PBE run on In4BAl3N8 in Cm finished: volume per atom = 12.6 Å3/atom